At the DFT-PBEsol level, the band of the bend of OH bonded to Ga (the higher in wavenumber of 2 such; one mode per cell) at the reacting site before the step O-H* + O-ZnEt* → (O)2Zn* + C2H6 (earlier: ZnEt2 binds at O-H and loses Et as C2H6) on amorphous InGaZnO4 with 6.9 OH per nm² (1.2 nm² cell) (remark: such values missed their lab check in r2SCAN+rVV10; one small patch, and a learned potential made the glass) shows a harmonic wavenumber of 1023 cm-1.

At the rev-vdW-DF2 level, the band of the Hf-Cl stretch of Cl bonded to Hf (mixed with the motion of the slab's own bonds; 2 modes per cell) at the reacting site after the step O-H* + HfCl4 → O-HfCl3* + HCl on OH-terminated Si(111) (one OH per surface Si atom) (1.2 nm² cell) (remark: an idealized termination; the product may have lower forms; less sure, as it couples to atoms that were held) shows a harmonic wavenumber (intensity-weighted mean) of 346 cm-1.

At the PBEsol at r2SCAN's lattice level, F on N's site next to P on N's site in wurtzite GaN (P63mc) (charge +2, Cs symmetry, local vibrational mode: the highest of 4, in a phonon gap) (remark: its lab check passed, but had no case like this) shows a harmonic wavenumber (72-site cell, one k-point) of 498 cm-1.

According to r2SCAN+rVV10, the band of the torsion of OH bonded to Si (mixed with the Hf-C stretch of CH3 bonded to Hf; one mode per cell) at the reacting site after the step O-H* + Hf(MeCp)2Me(OMe) → O-Hf(MeCp)2Me* + MeOH on low-cristobalite SiO2(101) (single-silanol coverage: 4.9 nm⁻²) (1.6 nm² cell) (remark: such values missed their lab check in r2SCAN+rVV10; the product may have lower forms) has a harmonic wavenumber of 492 cm-1.

According to DFT-PBEsol, the band of the bend of OH bonded to Hf (one mode per cell) at the reacting site before the step O-H* + SiH3(NSi2H6) → O-SiH3* + disilazane on OH-covered monoclinic HfO2(-111) (2.3 terminal OH nm⁻², 2.3 bridging OH nm⁻²) (1.3 nm² cell) (remark: such values missed their lab check in r2SCAN+rVV10) has a harmonic wavenumber of 689 cm-1.

At the DFT-PBEsol level, the band of the symmetric C-H stretch of CH3 bonded to C (4 modes per cell) at the reacting site after the step Hf(NEtMe)4 → Hf(NEtMe)3* + NEtMe* on p(2×2) buckled-dimer reconstruction of clean Ge(100) (1.3 nm² cell) (remark: another conformer than in r2SCAN+rVV10; the product may have lower forms) shows a harmonic wavenumber (intensity-weighted mean) of 2930 cm-1.

At the rev-vdW-DF2 level, the band of the antisymmetric deformation of CH3 bonded to C (mixed with the antisymmetric deformation of CH3 bonded to N; 12 modes per cell) at the reacting site after the step N-H* + Mo(NtBu)2(NMe2)2 → N-Mo(NtBu)2(NMe2)* + HNMe2 on β-Si3N4(0001) (NH2: 6.0 nm⁻², NH: 6.0 nm⁻²) (1.5 nm² cell) (remark: such values missed their lab check in r2SCAN+rVV10; the product may have lower forms) shows a harmonic wavenumber (intensity-weighted mean) of 1435 cm-1.

According to DFT-PBEsol, the band of the torsion of CH3 bonded to three Mo (mixed with the rock of CH3 bonded to three Mo; one mode per cell) at the reacting site before the step Me* + H* → CH4 (earlier: CH4 dissociates at a bond to H) on bare molybdenum (110) substrate (1.1 nm² cell) (remark: such values missed their lab check in r2SCAN+rVV10) has a harmonic wavenumber of 478 cm-1.

At the PBEsol at r2SCAN's lattice level, a pair made of Ti replacing In and an O interstitial in bixbyite indium sesquioxide (charge -1, C1 symmetry, local vibrational mode: the highest of 4) (remark: its lab check passed, but had no case like this) shows a harmonic wavenumber of 786 cm-1.

At the HSE06-D3(BJ) level, the band of the O-H stretch of hydrogen-bonded OH bonded to two Zr (4 modes per cell) on hydroxylated monoclinic ZrO2(001), with 7.5 bridging OH per nm² (1.1 nm² cell) (remark: such values missed their lab check in r2SCAN+rVV10) shows a harmonic wavenumber (intensity-weighted mean) of 3654 cm-1.

At the DFT (r2SCAN) level, a pair made of Mg replacing In and a P antisite on the In site in zincblende indium monophosphide (charge +1, Cs symmetry, local vibrational mode: the 7th highest of 12 found about its light atoms, mostly of atoms other than the defect's P and Mg, in a phonon gap) (remark: its lab check passed, but had no case like this; further local modes may be missing) shows a harmonic wavenumber of 259 cm-1.

According to rev-vdW-DF2, the band of the antisymmetric Al-O stretch of OH bonded to three Al (mixed with the skeletal bend at Al bonded to six O; one mode per cell) at the reacting site after the step O-SiMe3* + AlMe3 → O-AlMe2* + SiMe4 (earlier: SiMe3(NMe2) binds at O-H and loses NMe2 as HNMe2) on hydroxylated alpha-Al2O3 (0001) carrying 15.3 × 10¹⁴ bridging OH/cm² (1.4 nm² cell) (remark: such values missed their lab check in r2SCAN+rVV10; the product may have lower forms; less sure, as it couples to atoms that were held) has a harmonic wavenumber of 620 cm-1.

According to r2SCAN+rVV10, the band of the bend of CH bonded to two C and Ru (mixed with the skeletal bend at CH bonded to two C and Ru; the 7th highest in wavenumber of 7 such; 10 modes per cell) at the reacting site after the step RuCp2 → Ru(C5H5)* + C5H5* on Ru(0001), with a quarter layer of O in hcp hollows (2×2) (1.0 nm² cell) (remark: such values missed their lab check in r2SCAN+rVV10; the product may have lower forms) has a harmonic wavenumber (intensity-weighted mean) of 797 cm-1 and a harmonic wavenumber with D in place of H of 627 cm-1.